Computed values

PdCuO<sub>2</sub> (Pmna) by r2SCAN+U with the gap of HSE06, with independent particles -> Im(ñ) of the film at 365 nm 0.81, film refractive index at 365 nm 3.46
Ir<sub>2</sub>BiSbSe<sub>2</sub> (P2<sub>1</sub>) by r2SCAN with the gap of HSE06, with independent particles -> Im(ñ) of the film at 365 nm 2.58, film refractive index at 365 nm 3.91
FeRuTe₂Se₂ (Pm, #6) by r2SCAN+rVV10 with the gap of HSE06, with independent particles -> Im(ñ) of the film at 365 nm 2.56, film refractive index at 365 nm 4.18
Ru<sub>4</sub>Ag<sub>3</sub>Te<sub>8</sub>SBr (P2<sub>1</sub>) by r2SCAN+rVV10 with the gap of HSE06, with independent particles -> Im(ñ) of the film at 365 nm 2.28, film refractive index at 365 nm 3.82
Au<sub>3</sub>ReTa<sub>2</sub> (P4/mmm) by r2SCAN, with independent particles -> Im(ñ) of the film at 365 nm 2.70, film refractive index at 365 nm 3.62
LaAg8Al4 (I4/mmm) by r2SCAN, with independent particles -> Im(ñ) of the film at 365 nm 2.54, film refractive index at 365 nm 1.83
rock-salt LaP (Fm-3m) by r2SCAN with the gap of HSE06, with independent particles -> Im(ñ) of the film at 365 nm 1.33, film refractive index at 365 nm 3.11
Zr<sub>5</sub>Ge<sub>3</sub> (P6<sub>3</sub>/mcm) by r2SCAN, with independent particles -> Im(ñ) of the film at 365 nm 2.17, film refractive index at 365 nm 2.57
ZnMgSi (Cmmm) by r2SCAN, with independent particles -> Im(ñ) of the film at 365 nm 3.75, film refractive index at 365 nm 2.29
Sc2Ti5O13 (C2/c) by r2SCAN with the gap of HSE06, with independent particles -> Im(ñ) of the film at 365 nm 0.00, film refractive index at 365 nm 2.56
Pt<sub>2</sub>Ta (Cmcm) by r2SCAN, with independent particles -> Im(ñ) of the film at 365 nm 3.46, film refractive index at 365 nm 4.79
BiGa<sub>4</sub>Sb<sub>3</sub> (I-42m) by r2SCAN, with independent particles -> Im(ñ) of the film at 365 nm 2.36, film refractive index at 365 nm 4.06